Within r2SCAN, Y2ZrIr3 (P4/mmm) is found to have an a-axis length of 3.283 Å, a c lattice constant of 10.75 Å, a ρ of 12.12 g/cc, a mean nearest-neighbour distance of 2.873 Å, a distance from zirconium to the closest atom in its first coordination shell of 2.808 Å and a longest Zr bond length in the first coordination shell of 2.808 Å. NbW₂Mo₈ (C2/m) was studied in r2SCAN, where its a-axis length equals 13.07 Å, its b lattice parameter equals 4.480 Å, its c lattice constant equals 6.904 Å, its ρ equals 11.65 g/cc, its mean nearest-neighbour distance equals 2.724 Å and its cell angle beta (conventional cell) equals 120.0 deg. Within r2SCAN, Hf₅Zn₃ (P4/mmm) (-3% (001) biaxial strain) is found to have an a-axis length of 3.132 Å, a c lattice constant of 15.22 Å, a ρ of 12.11 g/cc, a mean nearest-neighbour distance of 2.874 Å, a distance from zinc to the closest atom in its first coordination shell of 2.846 Å and a longest Zn bond length in the first coordination shell of 3.132 Å. Ti₄Ag₃ (I4/mmm) was studied in r2SCAN, where its a-axis length equals 2.917 Å, its c lattice constant equals 28.20 Å, its ρ equals 7.130 g/cc and its mean nearest-neighbour distance equals 2.845 Å. La2CuO4 (Cmce) (+1.5% biaxial strain in the (001) plane) was studied in r2SCAN, where its a-axis length equals 5.391 Å, its b lattice parameter equals 13.32 Å, its c lattice constant equals 5.373 Å, its ρ equals 6.978 g/cc, its mean nearest-neighbour distance equals 2.159 Å and its distance from lanthanum to the closest atom in its first coordination shell equals 2.348 Å. When La2CuO4 (Cmce) is measured, a = 3.8 Å (on the paper's own axes). When unstrained La2CuO4 (Cmce) is measured, the density is 7.03 g/cm³ (single crystal, annealed in N2). Na₂Ba₂UO₂S₄ (P1̄) was studied in r2SCAN, where its a-axis length equals 6.394 Å, its b lattice parameter equals 6.743 Å, its c lattice constant equals 6.793 Å, its ρ equals 4.636 g/cc, its mean nearest-neighbour distance equals 2.429 Å and its distance from sodium to the closest atom in its first coordination shell equals 2.392 Å. MnFeGe (Pmmn) (+0.8% (001) biaxial strain) was studied in PBEsol, where its a-axis length equals 3.154 Å, its b lattice parameter equals 3.785 Å, its c lattice constant equals 6.405 Å, its ρ equals 7.966 g/cc, its mean nearest-neighbour distance equals 2.409 Å and its distance from iron to the closest atom in its first coordination shell equals 2.407 Å. Within r2SCAN, BaCaNi2Si2 (P4mm) is found to have an a-axis length of 3.999 Å, a c lattice constant of 8.781 Å, a ρ of 4.151 g/cc and a mean nearest-neighbour distance of 2.587 Å. C12H12N2Te2 (P-1) (at 6 GPa) was studied in r2SCAN+D3(BJ), where its a-axis length equals 6.335 Å, its b lattice parameter equals 6.717 Å, its c lattice constant equals 7.214 Å, its ρ equals 2.925 g/cc, its mean nearest-neighbour distance equals 1.211 Å and its distance from nitrogen to the closest atom in its first coordination shell equals 1.331 Å. In₅GaP₄Sb₂ (Cm) (-1.6% (001) biaxial strain) was studied in r2SCAN, where its a-axis length equals 15.65 Å, its b lattice parameter equals 4.187 Å, its c lattice constant equals 10.31 Å, its ρ equals 5.166 g/cc, its mean nearest-neighbour distance equals 2.532 Å and its distance from gallium to the closest atom in its first coordination shell equals 2.370 Å. Within r2SCAN, Nb8Mo6FeNi (Fmmm) (at 9 GPa) is found to have an a-axis length of 6.338 Å, a b lattice parameter of 8.869 Å, a c lattice constant of 17.67 Å, a ρ of 9.583 g/cc, a mean nearest-neighbour distance of 2.678 Å and a distance from nickel to the closest atom in its first coordination shell of 2.684 Å. Ir₂Co₂PtAl₅ (C2/m) was studied in PBEsol, where its a-axis length equals 13.26 Å, its b lattice parameter equals 4.041 Å, its c lattice constant equals 5.146 Å, its ρ equals 10.71 g/cc, its mean nearest-neighbour distance equals 2.518 Å and its cell angle beta (conventional cell) equals 110.6 deg. Within PBEsol, U2NiZnSn2 (P-6m2) (+1% biaxial strain in the (0001) plane) is found to have an a-axis length of 4.874 Å, a c lattice constant of 5.633 Å, a ρ of 12.00 g/cc, a mean nearest-neighbour distance of 2.797 Å, a distance from zinc to the closest atom in its first coordination shell of 2.814 Å and a longest Zn bond length in the first coordination shell of 3.158 Å. Within r2SCAN, ordered TaW₀.₈Mo₀.₂ (P4/mmm) (uniaxially strained by +3% along [110]) is found to have an a-axis length of 3.251 Å, a c lattice constant of 16.01 Å, a ρ of 17.06 g/cc, a mean nearest-neighbour distance of 2.758 Å, a distance from tungsten to the closest atom in its first coordination shell of 2.759 Å and a longest W bond length in the first coordination shell of 2.846 Å. Pb₅S₂SeTe₂ (I4mm) (+1% (110) biaxial strain) was studied in r2SCAN, where its a-axis length equals 4.438 Å, its c lattice constant equals 32.37 Å, its ρ equals 7.470 g/cc, its mean nearest-neighbour distance equals 2.928 Å, its distance from tellurium to the closest atom in its first coordination shell equals 3.082 Å and its longest Te bond length in the first coordination shell equals 3.649 Å. chalcopyrite magnesium silicon diphosphide (uniaxially strained by -1.5% along [110]) was studied in HSE06, where its a-axis length equals 5.669 Å, its c lattice constant equals 10.28 Å, its ρ equals 2.300 g/cc, its mean nearest-neighbour distance equals 2.314 Å, its distance from silicon to the closest atom in its first coordination shell equals 2.243 Å and its longest Si bond length in the first coordination shell equals 2.248 Å. Measurements on unstrained MgSiP2 (chalcopyrite, I-42d) find a = 5.718 Å (298 K) and a density of 2.29 g/cm³ (from lattice constants).